Simulation summary

At the r2SCAN+rVV10 level, the reaction O-La(iPrCp)2* + O3 → O-La(iPrCp)(iPrCpO3)* (oxidant's insertion; following O-H* + La(iPrCp)3 → O-La(iPrCp)2* + iPrCpH; the grafted La is bonded to two O and two OH of the surface) on hydroxylated α-cristobalite SiO<sub>2</sub>(101) with 4.9 single silanols per nm² (1.63 nm² surface cell) (remark: other bonds change too; the reference surface relaxed to a lower form) shows a ΔE<sub>ZPE</sub> of the product state, referenced to the separated reactants of 0.19 eV.